Compound	Case	Method	Remark	Log10 of the uptake rate on W(110) over that on Si3N4 (150 °C)	Log10 of the uptake rate on W(110) over that on Si3N4 (250 °C)	Log10 of the uptake rate on W(110) over that on Si3N4 (350 °C)
bare W(110) versus amorphous Si3N4 with 4.3 NH2 and 4.3 NH per nm²	initial uptake of tetrakis(dimethylamido)hafnium after the inhibitor bis(dimethylamino)dimethylsilane (100 Pa; a layer with a one-molecule gap in each cell wherever it stays), precursor at 10 Pa	transition-state theory on rev-vdW-DF2//r2SCAN+rVV10 (no better than guessing on published processes)	this method missed its lab check on sticking probabilities; first steps on ideal surfaces, not a film's selectivity; one patch of a glass that a learned potential made; the slab has a lower form; this approach missed its lab check on selectivity; uptake on W(110) may be too high	3.5	4.9	5.8